Crystal & Space group & Functional & Result \\
\hline
LiMoO₂ & P1̄, #2 & AMSET without the carriers' screening of phonons (r²SCAN's bands fitted to HSE06's, with spin-orbit coupling) & electron mobility at 900 K (AMSET) 3 cm²/Vs; n-type PF_max at 900 K calculated with AMSET 12.9 μW/(cm K²); S (AMSET, n_e = 10¹⁹ cm⁻³, T = 900 K) -587 uV/K; ZT at optimal n-type doping (T = 900 K, assumed κ_L) 0.86; Fröhlich scattering rate for electrons in the pristine material at 900 K 427.6 per ps; Fröhlich scattering fraction for electrons in the impurity-free crystal at 900 K 94 % \\
Be₅Te₄Se & I4̄, #82 & r²SCAN+rVV10 & shear modulus 45 GPa; elastic modulus (E) 110 GPa \\
LiCaSn & P6̄m2, #187 & DFT (r2SCAN) & volume per atom 25 Å3/atom \\
LaMnB₄(021) slab & Cmmm, #65 & DFT (r2SCAN) & E_surf 1.7 J m⁻² \\
PdPtTe₂ & P3̄m1, #164 & DFT (r2SCAN) & formation energy per atom -0.3 eV per atom \\
Na14Cu7Ti5Sn2O28 & C2/m & HSE06, on the structure from r²SCAN+U & high-frequency dielectric constant 3.89 \\
CsRbCd₂Br₆ & R32, #155 & r²SCAN+rVV10 & density ρ 4.70 g/cm^3; energy relative to the most stable decomposition products 30 meV atom⁻¹; cohesive energy E_c 2.77 eV per atom \\
Sr₁₄Ge₁₁N₆(001) slab & Pmmn, #59 & r²SCAN+rVV10 & E_surf 0.8 J m⁻² \\